monoclinic LaCu₄Al₈ [No. 12]; LDA; average DOS within approximately ±0.4 eV of the Fermi level 0.305 states/eV per atom
Ti₂GaC MAX phase, point defect Cu_Ti, 1 in every 16 substituted; r²SCAN; average DOS within approximately ±0.4 eV of the Fermi level 0.488 states/eV per atom
cubic CaTiF₆ [No. 225], (001) facet, film thickness 12.3 Å; HSE06; specific surface energy 0.30 J/m²
rhombohedral BaZn₂Al [No. 160], (112̄0) facet, film thickness 8.7 Å; r²SCAN (remark: doubtful); average DOS within approximately ±0.2 eV of the Fermi level 0.413 states/eV per atom
monoclinic Ti₂TaMo₆ [No. 12]; MACE-MPA-0 (machine-learned potential); V/N 16.0 Å³/atom
triclinic Fe₄Pt₄Ni₅ [No. 2], neutral point defect Pt_Fe, 26 atoms/cell; PBEsol (remark: doubtful: it relaxed to a cell whose proportions differ from the given one's by over 8%); average DOS within approximately ±0.4 eV of the Fermi level 0.932 states/eV per atom; spin polarisation near the Fermi level -41.26 %; net spin magnetic moment per cell 29.89 μB; maximum atom-resolved spin moment 2.955 μB
tetragonal Sc₃Ru₂Ga [No. 123]; PBEsol; average DOS within approximately ±0.4 eV of the Fermi level 0.493 states/eV per atom; Voigt–Reuss–Hill shear modulus 60.35 GPa; VRH-averaged elastic modulus E 156.3 GPa; elastic constant C11 224.3 GPa; elastic constant C12 78.66 GPa; elastic constant C13 90.77 GPa
monoclinic ZrTi₅C₆ [No. 12], point defect P_C (site 1 of 2), 1 in every 18 substituted; OFR2 (remark: doubtful: it includes the strain energy of another functional's geometry); substitution energy 0.82 eV
orthorhombic Rh₃Ni [No. 47], neutral point defect Ni_Rh (next to 2 Ni and 10 Rh), 32 atoms/cell; PBEsol; average DOS within approximately ±0.4 eV of the Fermi level 1.608 states/eV per atom; spin polarisation near the Fermi level -1.42 %; net spin magnetic moment per cell 1.689 μB; maximum atom-resolved spin moment 0.164 μB
orthorhombic BaYbLuNiO₅ [No. 44]; MACE-MPA-0 (machine-learned potential); Voigt–Reuss–Hill shear modulus 50.00 GPa; VRH-averaged elastic modulus E 131.8 GPa; highest Gamma-point phonon wavenumber of the calculated cell 592.3 cm⁻¹; excess enthalpy over a mechanical mixture of Immm BaYb₂NiO₅ and Immm BaLu₂NiO₅ -28.92 meV atom⁻¹; Hill-averaged Poisson ratio 0.318; longitudinal sound speed in the polycrystalline material 4.639 km/s
cubic Ag₃VSe₄ [No. 215], neutral point defect Agᵢ, 32 atoms/cell; r²SCAN+D3(BJ); net spin magnetic moment per cell 1 μB; maximum atom-resolved spin moment 0.489 μB
InGa₅TeSe₅, neutral point defect In_Ga (site 1 of 5) in a sheet, 36 atoms/cell; HISS (remark: doubtful); electron affinity χ 3.52 eV
orthorhombic SrSnF₆ [No. 71]; HSE06+BSE; binding energy of the first direct exciton 3.111 eV; lowest optically allowed excitonic transition energy 5.692 eV; RI at 589 nm (incl. excitons) 1.384
tetragonal BaZn₂InSn [No. 129], (100) facet, film thickness 4.6 Å; HISS; calculated band-gap energy 0.00 eV
orthorhombic In₄GaP₄Sb [No. 44], (010) facet, film thickness 8.4 Å; TM; VBM depth below vacuum 4.61 eV
CaMg4Ag2 [P42/mnm], (001) surface, 11.3 Å film; HSE06 (remark: doubtful); average DOS within approximately ±0.2 eV of the Fermi level 0.339 states/eV per atom